Computed values

## Ba2SnPbO6 (C2/m)
DFT (LDA) results
remark: doubtful: the cell and its end members may not have kept one structure
ΔE_mix vs. Imma BaPbO3 and Imma BaSnO3: 7.109 meV atom⁻¹